Calculated properties

In3Zr6N4 (space group P6_3/mmc) by r2SCAN meta-GGA → formation energy per atom -1.30 eV per atom